Simulation summary

Crystal	Space group	Case	Functional	Remark	Result
α-Al2O3	R-3c	interstitial Si, in the lowest form on its migration path	HSE06	depends on the cell's size; a rival form or path lies close; not checked against measurements	lowest principal value of the elastic dipole (positive if it expands the crystal) (charge +4, Fermi level at the valence band top) 6.0 eV; middle principal value of the elastic dipole (positive if it expands the crystal) (charge +4, Fermi level at the valence band top) 6.0 eV; highest principal value of the elastic dipole (positive if it expands the crystal) (charge +4, Fermi level at the valence band top) 58.4 eV
Nb6 cluster on W(110)	-	lowest-energy structure found, unreacted with the surface	PBEsol	the same calculation in r2SCAN+rVV10 missed its lab check; the program warned about an electronic state	binding energy per atom against free atoms (positive if bound) 7.67 eV
InGaZnO4	P2/m	Fe on Ga's site, Ga and Zn ordered in rows, charge 0, spin 5/2, about Cs symmetry, nucleus: O with 1 Ga at 1.88 Å, 1 Fe at 1.92 Å and 1 Zn at 1.99 Å, 1.92 Å from the atom with the most spin, mean of 2 alike	HSE06	-	isotropic ¹⁷O hyperfine coupling a -12.4 MHz; axial ¹⁷O hyperfine coupling b (A∥ = a + 2b) -2.14 MHz; quadrupole coupling eQVzz/h of ¹⁷O 4.20 MHz; field-gradient asymmetry η 0.51; net spin on the atom (in its Voronoi cell) 0.143 electrons; net s spin on the atom (in its PAW sphere) 0.008 electrons
(Al, Ge)-codoped ZrO2 in the antipolar Pbca structure (12.5% and 6.25% cation substitution, respectively, with compensating vacancies at 3.12% of O sites)	-	0 GPa, Zr26Al4Ge2O62 quasirandom supercell, single configuration	r2SCAN+rVV10	not checked against measurements	shortest edge of the pseudocubic cell 4.990 Å; middle edge of the pseudocubic cell 5.066 Å; longest edge of the pseudocubic cell 5.207 Å
Ga at the Σ7 (321)[-111] symmetric tilt grain boundary in fcc Al	-	substituting on the most compressed Al site, one solute atom per 1.19 nm²	r²SCAN	this method missed its lab check	segregation energy from a substitutional site in bulk Al (negative if bound) -0.01 eV
ordered Hf0.5Zr0.5O2	P2_1	substitutional Na on the Zr site, ordered alloy, chemical potentials referenced to the elemental phases	r2SCAN with HSE06 band edges	not checked against measurements	formation energy with Fermi level in mid gap 6.91 eV; most stable charge with Fermi level in mid gap -3 e
pair of neutral Sc and La atoms in vacuum	-	lowest electronic state found, interaction energy divided by the bare nuclear Coulomb repulsion	scalar-relativistic r2SCAN	not checked against measurements; r2SCAN's free La atom has a configuration that isn't the lowest in CCSD(T)	screening function (1 Å apart) 0.00978; screening function (1.1 Å apart) 0.00701; screening function (1.2 Å apart) 0.00509; screening function (1.3 Å apart) 0.00368; screening function (1.4 Å apart) 0.00263; screening function (1.5 Å apart) 0.00185
silicon nitride Si-N scission by HF2⁻ with NH4⁺ (aqueous, cluster model SiF3-NHSiH3)	-	3 extra explicit H2O, [preassociated etchant] = 1 M, associative mechanism	ωB97M-V/SMD//B3LYP-D4	this method missed its lab check	electronic energy of the reactant complex relative to the separated reactants -27.0 kJ/mol; electronic energy of the first intermediate relative to the separated reactants (adduct) -81.3 kJ/mol; electronic energy of the second transition state relative to the separated reactants (2 H transfers) -55.8 kJ/mol; electronic energy of the second intermediate relative to the separated reactants (adduct) -73.1 kJ/mol; electronic energy of the third transition state relative to the separated reactants (Si-F forms) -64.4 kJ/mol; electronic energy of the third intermediate relative to the separated reactants (adduct) -161.5 kJ/mol
ZrO2, tetragonal, S.G. P42/nmc, 12.5% of cation sites occupied by Ti	-	film constrained in plane to the (001) net of the polar phase, biaxially strained by 0%, own lowest-energy orientation, alloy modeled by one Zr28Ti4O64 SQS	LDA	the same calculation in r2SCAN+rVV10 missed its lab check; linear only in small fields	mean static permittivity (at fixed strain) 51.7; static permittivity normal to the film (at fixed strain, with its fourfold axis in the film's plane) 70.1; lowest principal static permittivity (at fixed strain) 20.3; middle principal static permittivity (at fixed strain) 54.3; highest principal static permittivity (at fixed strain) 80.7
gaseous SiH3(CH2SiMe3)	-	name: (trimethylsilylmethyl)silane	binary-encounter-Bethe (BEB) theory on Hartree-Fock orbitals with an ωB97M-V threshold	not checked against measurements	total electron-impact ionization cross section at 12 eV 0.334 Å²; total electron-impact ionization cross section at 15 eV 2.02 Å²; total electron-impact ionization cross section at 20 eV 6.59 Å²; total electron-impact ionization cross section at 30 eV 13.0 Å²; total electron-impact ionization cross section at 50 eV 17.9 Å²; total electron-impact ionization cross section at 70 eV 18.7 Å²
amorphous Hf0.5Zr0.5O2 on amorphous SiO2	-	mean line of the regular Hf atoms inside the amorphous Hf0.5Zr0.5O2 in a stack	r2SCAN ΔSCF on HSE06 geometries	one small model of the interface	difference of the Hf 4f binding energy from that of gaseous HfF4 (the solid's counted from the valence band maximum of amorphous Hf0.5Zr0.5O2, and the gas's from the vacuum level) -10.70 eV
gaseous IrO(OH)2⁺	-	singlet, cation of: dihydroxooxoiridium	ωB97X-D3(BJ)	-	Hirshfeld charge on the Ir atom 0.85 e; Hirshfeld charge on the lone O on the central Ir -0.01 e; Hirshfeld charge on each hydroxo ligand 0.08 e
the La vacancy on Si-terminated ThSi2-type LaSi2(112)	-	ideal cut, lowest-energy termination	PBEsol + transition-state theory with r2SCAN vibrations	the same calculation in r2SCAN missed its lab check on pure metals' adatoms; a lower path may exist; this ideal face wouldn't be stable in equilibrium	log10 of the defect's own diffusion coefficient in cm²/s at 300 °C (across [-110]) -19.2; log10 of the surface mass-transport diffusivity δD in cm³/s at 100 °C (across [-110], stoichiometric crystal) -43.9; log10 of the surface mass-transport diffusivity δD in cm³/s at 300 °C (across [-110], stoichiometric crystal) -32.2; log10 of the surface mass-transport diffusivity δD in cm³/s at 400 °C (across [-110], stoichiometric crystal) -29.0
bare Si(001)-2×1 in a supercell containing four dimers	-	reaction Si2H6(g) → Si2H5* + H* (dissociative adsorption) at the two atoms of one dimer (bare Si and bare Si), in-plane supercell area 1.18 nm²	transition-state theory on rev-vdW-DF2//r2SCAN+rVV10	r2SCAN+rVV10 missed its lab check on barriers	log10 of the rate constant of crossing the barrier in s⁻¹ (from the adsorbed state, 800 °C) 11.3; log10 of the rate constant of crossing the barrier in s⁻¹ (from the adsorbed state, 1000 °C) 11.4
amorphous SiO2 with 4.1 OH per nm²	-	reaction O-H* + Mo(NtBu)2(NMe2)2 → O-Mo(NtBu)2(NMe2)* + HNMe2 (Mo(NtBu)2(NMe2)2 = bis(tert-butylimido)bis(dimethylamido)molybdenum) at a full inhibitor layer of butylphosphonic acid (bound by BuPO3H2 + OH* → PC4H10O3* + H2O; 3.4 per nm²), less one molecule per cell,, 1.45 nm² cell	HSE06-D3(BJ)//r2SCAN+rVV10	not checked against measurements; a lower path may exist; one patch of a glass that a learned potential made; the slab has a lower form	transition-state energy (relative to the separated reactants) -0.12 eV; activation barrier (from the adsorbed state) 0.96 eV
amorphous 1:3:2 indium-gallium-zinc oxide	-	O atom (bonded to 1 In, 1 Ga and 2 Zn; 2.58 Å from the defect) at an O vacancy holding two H (charge 0; as two H on metals; the missing O was bonded to 1 Ga and 3 Zn; nearest metals Ga at 1.8 Å, Zn at 2.0 Å, Zn at 2.2 Å, Zn at 2.2 Å and Ga at 3.0 Å)	r²SCAN	not checked against measurements; a learned potential made the glass; with the core hole its sign may differ	initial-state O 1s binding-energy shift (relative to its element's mean in the defect-free film) 0.15 eV; initial-state O 1s binding-energy shift (relative to the same atom without the defect) 0.29 eV
ZrAl	Cmcm	randomly placed Zr vacancies, 6.2 per 100 lattice sites, or 12% of the Zr sites	LDA on PBEsol geometries	many defects may have changed form on relaxing	density of states at the Fermi level 0.81 states/(eV atom)
gas-phase dissociative electron attachment e⁻ + SiHMe2 → SiMe2⁻ + H	-	-	r2SCAN-D4//ωB97X-D3(BJ)	not checked against measurements	thermochemical threshold energy at 0 K 2.38 eV
Ru(tmm)(CO)2* dissociation to Ru(CO)2* + tmm* on the (10-11) facet of ruthenium	-	tmm: trimethylenemethane	harmonic transition-state theory on optB88-vdW//rev-vdW-DF2	the same calculation in rev-vdW-DF2 missed its lab check on barriers	log10 of the forward rate constant in s⁻¹ (200 °C) 7.1; log10 of the forward rate constant in s⁻¹ (300 °C) 8.4; log10 of the forward rate constant in s⁻¹ (400 °C) 9.3; log10 of the backward rate constant in s⁻¹ (300 °C, per site at unit coverages) 5.5
gas-phase reaction ZnH(NMe2) → ZnH2 + MeN=CH2	-	-	ωB97M(2)//PBE0-D3(BJ)	not checked against measurements	reaction enthalpy at 298 K 109.9 kJ/mol
YAu2	I4/mmm	r2SCAN structure	r2SCAN + Boltzmann transport with a constant mean free path	not checked against measurements	transverse orbital magnetoresistance Δρ/ρ (averaged over three axes, with field times mean free path at 100 T nm) 0.48 %; transverse orbital magnetoresistance Δρ/ρ (averaged over three axes, with field times mean free path at 1000 T nm) 20 %; longitudinal orbital magnetoresistance Δρ/ρ (averaged over three axes, with field times mean free path at 100 T nm) 0.25 %; longitudinal orbital magnetoresistance Δρ/ρ (averaged over three axes, with field times mean free path at 1000 T nm) 12 %
gas-phase dissociation MoCpMe(CO)3⁺ → MoMe(CO)3⁺ + Cp	-	-	ωB97M-V//ωB97X-D3(BJ)	not checked against measurements	dissociation energy at 0 K 4.14 eV
HfO2/nitrided SiO2 on Si(001)	-	O atom (bonded to 2 Si at 1.62 to 1.72 Å with an angle of 151°; 1.7 Å from the defect's centre; 0.2 Å into the amorphous SiO2 from the Si/SiO2 interface at the channel's upper face) at a Si dangling bond (backed by two Si and one O) (charge -1; at the Si/SiO2 interface at the channel's upper face) in a stack	r2SCAN ΔSCF on HSE06 geometries	atoms' shifts narrowly missed their lab check; one small model of the interface	core-level O 1s binding-energy shift (relative to the same atom without the defect) -1.03 eV
gaseous (tert-butylimido)tris(diethylamido)niobium (Nb(NtBu)(NEt2)3)	-	Nb atom (bonded to 4 N), isolated molecule	PBEsol ΔSCF on r2SCAN+rVV10 geometries	its lab check passed, but lacked some of these elements; less sure for a transition metal in a compound	core-level Nb 3d5/2 binding-energy shift (relative to Nb bonded to 5 Cl in gaseous NbCl5) -4.77 eV